DFT results

At the DFT-r2SCAN level, Tl$_{2}$SiP$_{2}$ (No. 72) shows a magnetic moment of 0.00 μ_B/atom.
According to DFT-r2SCAN, Cu$_{3}$Mn$_{3}$Ta$_{2}$O$_{12}$ (No. 8) (remark: the magnetic order is undecided) has a magnetic moment of 0.00 μ_B/atom.